Simulation summary

| crystal | case | theory | remark | result |
|---|---|---|---|---|
| TiSi2 thermal ALD recipe (first pulse: TiI4, second pulse: SiCl4, third pulse: H2, substrate: Si-terminated C54-TiSi2(111)) | doses: 10 Pa for 2 s then 100 Pa for 10 s then 100 Pa for 10 s, with 5 s purges | a mean-field microkinetic model on optB88-vdW//rev-vdW-DF2 (worse than guessing on published processes) | this model missed its lab check; saturation is unsure, as dense layers rebuild the surface; no growth of TiSi2; that may be false, as this functional puts deposition too far uphill; not yet steady | net growth per cycle of silicon at a deposition temperature of 200 °C 0.00 atoms/nm²; net growth per cycle of titanium at a deposition temperature of 200 °C 0.0060 atoms/nm² |
| thermal atomic layer deposition of WSi2 from WOF4 followed by SiH3Cl on the Si-terminated (112) surface of tetragonal WSi2 | doses: 10 Pa for 2 s then 100 Pa for 10 s, with 5 s purges | a mean-field microkinetic model on r2SCAN+rVV10//rev-vdW-DF2 (worse than guessing on published processes) | this model missed its lab check; some by-products' volatility is assumed; saturation is unsure, as dense layers rebuild the surface; no growth of WSi2, with solid SiO2 favoured; that may be false, as this functional puts deposition too far uphill; not yet steady | net growth per cycle of silicon at a deposition temperature of 200 °C -0.017 atoms/nm²; net growth per cycle of tungsten at a deposition temperature of 200 °C 0.027 atoms/nm²; net growth per cycle of silicon at a deposition temperature of 300 °C 0.15 atoms/nm²; net growth per cycle of tungsten at a deposition temperature of 300 °C 0.00 atoms/nm² |